When an ordered monolayer of the amine C6H7N (R-NH2 → RNH2*, R = phenyl) on (0001) face of bare rhenium (3.81 molecules/nm², 2 per cell) is calculated with rev-vdW-DF2 (remark: not every molecule is bonded to the surface; a ring has leant over, and binds through its carbons), the average number of bonds to the surface is 4.5 per molecule, the average C–Re bond length (molecule–surface) is 2.46 Å and the N(molecule)–Re(surface) bond length is 2.28 Å.